- oxygen on the (110) face of tantalum subjected to +2% strain: the mean of r2SCAN and BEEF-vdW O chemisorption energy at 1/4 ML -5.13 eV, adsorbate-induced work function change at 1/4 ML -0.38 eV, energy change on swapping the surface and subsurface layers under oxygen 0.00 eV/atom
- H diffusion hop along the As_O–Si⁴⁺–(CH2)_O path in a-SiO2 (model E, around site 31, ∠Si–O–Si = 120° and 120°): HSE E_f (relative to the atom in c-Si) -2.55 eV, energy barrier for the hop 2.68 eV
- O* on the Pd monolayer of Pd/Rh/Ir(111): HSE06 (our DFT code, cutoff ev: 520, free layers: 3, k points: 16, layers: 7, vacuum ang: 18) O chemisorption energy at 1/4 ML -0.78 eV, adsorbate-induced work function change at 1/4 ML 0.96 eV
- carbon diffusing along Si³⁺–O–Si⁴⁺ bridge 1 (bond angle 125°) in SiO2/Si(110) interface model A strained by -0.1%: r2SCAN (VASP, relaxed, force limit: 0.02) energy barrier for the hop 1.80 eV
- Al for Si in plane 1 (site 1, with 1 Ge and 3 Si as neighbours) at a contact of amorphous Ti0.33(Si,Ge)0.67 on Si0.5Ge0.5, sample 3: HSE06 with spin–orbit coupling segregation energy E_seg from the bulk -0.45 eV, change in electron Schottky barrier height 0.426 eV
- the insertion of InH into H3Si-SiH3: CCSD(T) (Psi4, basis: cc-pV(Q+d)Z) singlet-triplet energy difference of the attacking reactant 192.78 kJ/mol
- substitutional As on Si site 2 (1 Ti and 4 Si neighbors) in layer 2 of the a-Ti0.50Si0.50/Si interface (sample 26): a tunnelling model on HSE06 with spin–orbit coupling log10 of the specific contact resistance in Ω cm² -9.34
- substitutional B on Si site 4 (3 Ti and 3 Si neighbors) in layer 2 of the a-Ti0.50Si0.50/Si interface (sample 14): r2SCAN (our DFT code, unrelaxed, k points: 4) segregation energy E_seg from the bulk -0.72 eV, change in electron Schottky barrier height 0.112 eV
- a Σ13(510) grain boundary in Mo with C in hole 1: r2SCAN (our DFT code, on a learned potential's structure, coarse mesh) E_seg per defect -2.26 eV, grain boundary energy (GBE) 0.53 J/m^2
- Si-doped Ir Σ11(113) grain boundary (substitution at the loose site): r2SCAN (our DFT code, on a learned potential's structure, mesh ang: 24) E_seg per defect -0.28 eV
- P_Si defect at film site 1 of Si/a-Ni0.50Si0.50 interface sample 3 (coordination environment: 1 Ni, 3 Si): a tunnelling model on HSE06 with spin–orbit coupling log10 of the specific contact resistance in Ω cm² -8.56
- phosphorus substituted for silicon at site 1 (next to 1 Ge and 3 Si) in atomic plane 3 of wide sample 10 of an amorphous Ti0.50(Si,Ge)0.50 contact on Si0.5Ge0.5: a tunnelling model on HSE06 with spin–orbit coupling log10 of the specific contact resistance in Ω cm² -9.03